NbMoO4 (niobium molybdenum oxide) in P-1, triclinic
functional: r2SCAN
largest atomic moment: 1.01 μB
magnetisation: 0.00 T

Al4SnTe4 (aluminum tin telluride) in I-4, tetragonal
functional: r2SCAN
shear modulus: 22 GPa
Young's modulus: 53 GPa